Task: estimate the r²SCAN+rVV10 result for NH3 adsorbed on bare rutile-phase GeO2(110) (coverage 0.93 per nm², intact).
Answer: shortest adsorbate–surface N–Ge distance 2.03 Å, length of the shortest N-H···O H-bond, measured from the adsorbate H atom to the acceptor 2.10 Å and largest N-H bond length change upon adsorption 0.016 Å

Task: estimate the r²SCAN+rVV10 result for atomic N adsorbed on clean Ge(100)-p(2×2) with buckled dimers (coverage 0.78 per nm²) (remark: the gap nearly closes, so it's sensitive to the cell and method; a bond of the surface opens).
Answer: shortest adsorbate–surface N–Ge distance 1.81 Å